When Cu2TiSi2 (No. 139) is calculated with r²SCAN, the average interband ε₂ between 800 and 2500 nm is 38.